Simulation summary

compound  space group  system  theory  result
Magnéli phase Ti9O17  -  biaxial ε_∥ = +2%, (010) plane  WC  density of states within about 0.4 eV of the Fermi level 0.535 states/eV per atom
Pd2V2GeSi  Pmc21, no. 26  -  r2SCAN+D3(BJ)-ATM  density of states within about 0.4 eV of the Fermi level 0.668 states/eV per atom; spin polarisation near the Fermi level 23.72 %; largest spin moment on one atom 1.419 μB
Co2PtSc  P4/mmm, no. 123  FM configuration  LDA  density of states within about 0.4 eV of the Fermi level 1.279 states/eV per atom; spin polarisation near the Fermi level -49.03 %; largest spin moment on one atom 1.213 μB
Ga7P2N4Sb  R3m, no. 160  -  HSE  density of states within about 0.4 eV of the Fermi level 0.097 states/eV per atom
Ni2CaSb2O4Se2  I4/mmm, no. 139  -  LDA  density of states within about 0.4 eV of the Fermi level 0.498 states/eV per atom
Fe2CoMn3  P2/m  -1.5% biaxial strain in the (010) plane, other dimensions held  GGA-PBEsol  density of states within about 0.4 eV of the Fermi level 1.254 states/eV per atom; largest spin moment on one atom 1.041 μB; energy relative to the unstrained cell 10.35 meV/atom; mean in-plane stress, positive in tension -11.32 GPa
Ni4TaZrTe6  Pm, no. 6  -  r2SCAN+rVV10  density of states within about 0.4 eV of the Fermi level 0.685 states/eV per atom
Al4Rh2Mn  P4/mmm, no. 123  cell parameters taken from MnRh2Cd4  r²SCAN  density of states within about 0.4 eV of the Fermi level 0.478 states/eV per atom; shear modulus (Hill average) 36.00 GPa; Young's modulus (Hill average) 84.52 GPa; elastic constant C11 109.5 GPa; elastic constant C12 -5.26 GPa; elastic constant C13 30.11 GPa
Co2Pt5SiGe3  P3m1, no. 156  -  r²SCAN  density of states within about 0.4 eV of the Fermi level 0.508 states/eV per atom
Ag3Cd2AsO6  C2/m  +2.4% shear strain between [010] and [100]  GGA-PBEsol  density of states within about 0.4 eV of the Fermi level 0.151 states/eV per atom; energy relative to the unstrained cell 0.877 meV/atom; shear stress 0.842 GPa
Nb2AsP  Cm, no. 8  under uniaxial strain of +3% in the [001] direction  r²SCAN  density of states within about 0.4 eV of the Fermi level 0.255 states/eV per atom; energy relative to the unstrained cell 10.14 meV/atom; uniaxial stress, positive in tension 6.485 GPa
Ga6SeTe8  P3m1, no. 156  -  r2SCAN+rVV10  density of states within about 0.4 eV of the Fermi level 0.395 states/eV per atom